{"formula": "Pt8In2Bi", "sg": "P4/mmm, No. 123", "xc": "r²SCAN", "Re(ε) at 633 nm": -12, "imaginary part of the relative permittivity at 633 nm": 35}
{"formula": "Hf6NbIn5", "sg": "Cmmm, No. 65", "xc": "r²SCAN", "Re(ε) at 633 nm": 3.4, "imaginary part of the relative permittivity at 633 nm": 21}
{"formula": "Zr2PSe2", "sg": "R-3m, No. 166", "xc": "r2SCAN+rVV10", "Re(ε) at 633 nm": 5.0, "imaginary part of the relative permittivity at 633 nm": 11}
{"formula": "Sc8Te", "sg": "P-62m, No. 189", "xc": "r²SCAN", "Re(ε) at 633 nm": -0.43, "imaginary part of the relative permittivity at 633 nm": 22}
{"formula": "V2RhAu", "sg": "P4/mmm, No. 123", "xc": "r²SCAN", "Re(ε) at 633 nm": 6.4, "imaginary part of the relative permittivity at 633 nm": 28}
{"formula": "VCr", "sg": "Pm-3m, No. 221", "xc": "r²SCAN", "Re(ε) at 633 nm": 23, "imaginary part of the relative permittivity at 633 nm": 22}
{"formula": "Mg2PtZn3", "sg": "R-3m, No. 166", "xc": "r²SCAN", "Re(ε) at 633 nm": -12, "imaginary part of the relative permittivity at 633 nm": 22}
{"formula": "Ba2Ir2Si2B", "sg": "C2/m, No. 12", "xc": "r²SCAN", "Re(ε) at 633 nm": 5.1, "imaginary part of the relative permittivity at 633 nm": 11}